Computed values

DFT-r2SCAN predicts that an O atom (bonded to 2 In and 2 Ga; to 1 In and 2 Ga without the defect; 2.63 Å from the defect) at interstitial H (charge -1; as H on metal; nearest metals Ga at 1.6 Å, In at 2.3 Å, Zn at 2.7 Å, In at 2.8 Å and In at 3.3 Å) in a-In–Ga–Zn–O with cation ratio In:Ga:Zn = 3:2:1 (remark: such values missed their lab check; a learned potential made the glass; usually not the lowest form at this charge) has an electric quadrupole coupling constant C_Q of the O-17 nucleus of -3.47 MHz and an EFG asymmetry parameter η of 0.67.